Simulation summary

PBE gives La2LuAlO6 [R3] a formation energy of -3.22 eV/atom.
rVV10 gives monoclinic GaB2N2P [Cm, monoclinic] a formation energy of -0.40 eV/atom.